[DFT (r2SCAN)] Sm8CoGa3 intermetallic (P6_3mc, No. 186): absolute value of eQV_zz/h at the gallium nucleus = 12.7 MHz, highest NQR transition frequency for Ga = 7.10 MHz